Task: estimate the r2SCAN meta-GGA result for In6N2P3As [P3m1].
Answer: a 3.985 Å and c-axis length 19.70 Å

Q: What does HSE06 hybrid DFT give for a neutral magnesium monovacancy in BaMgPF [P4/nmm] (64-site supercell)?
A: The theoretical widest band gap in the vicinity of the Fermi level is 1.841 eV, the total magnetic moment per cell is 2 Bohr magnetons and the largest local spin magnetic moment μ_spin is 0.179 Bohr magnetons.

Q: What does DFT (PBEsol) give for a (110) film of HfFeRhAl (approx. thickness 9 Å, Ga instead of the outermost Al)?
A: The average nearest-neighbor distance is 2.570 Å, the out-of-plane distance between the outermost atoms is 6.646 Å and the distance from a substituted site to the nearest host atom in the film is 2.569 Å.

Q: What does HSE06 hybrid DFT give for TiNi2 [P63/mmc] (remark: doubtful: it includes the strain energy of another functional's geometry)?
A: The ΔHf is -0.20 eV/atom.